DFT results

According to r2SCAN on r2SCAN+rVV10 geometries, a free-standing ZrO2 slab (parent phase: monoclinic P21/c, orientation: (-111), cation layers: 6) (with 2 H2O taken up on each face, doped with 1 Ge for Zr per 44 Å² cell, dopants in the second cation layer) (remark: not checked against measurements) has a ΔE_sol(Ge) (rutile GeO2 in, monoclinic ZrO2 out) of 0.977 eV per Ge.

According to LDA on r2SCAN+rVV10 geometries, a free-standing (101) film of 6 cation layers cut from tetragonal (P42/nmc) Hf0.5Zr0.5O2 (indexed on a 3.6 × 3.6 × 5.2 Å cell, Hf and Zr in alternate planes, with 2 H2O taken up on each face, doped with 1 Ge for Hf per 45 Å² cell, dopants in the outermost cation layer at the face with the higher vacuum level before doping) (remark: not checked against measurements) has a ΔE_sol(Ge) (rutile GeO2 in, monoclinic HfO2 out) of -0.017 eV per Ge.